Calculated properties

According to r2SCAN+D3, scheelite-type BaMoO4 [I41/a] (remark: the highest polar mode's) has a νTO(Γ) of 817 1/cm.

At the PBE+D3 level, kyawthuite (BiSbO4) [C2/c] (remark: the highest polar mode's) shows a νTO(Γ) of 662 1/cm.

At the PBE+U level, Cr₂HgS₄ [Fd-3m, cubic] (remark: the highest polar mode's) shows a νTO(Γ) of 346 1/cm.

At the SCAN level, perovskite F₃KMg [Pm-3m, cubic] (remark: the highest polar mode's) shows a νTO(Γ) of 498 1/cm.

At the r2SCAN+D4 level, cubic AsB shows a νTO(Γ) of 706 1/cm. In the lab, it shows a zone-centre TO phonon of 695 cm⁻¹ (zinc blende, Raman scattering).

According to DFT (LDA), Ag₂MoO₄ [Fd-3m, cubic] (remark: the highest polar mode's) has a νTO(Γ) of 782 1/cm.

According to r2SCAN+D4, cubic O₃SrTi (remark: the highest polar mode's) has a νTO(Γ) of 541 1/cm.

According to LAK, rock-salt ClNa has a νTO(Γ) of 185 1/cm. Experiment gives it a zone-centre TO phonon of 165 cm⁻¹ (300 K, absorption spectra).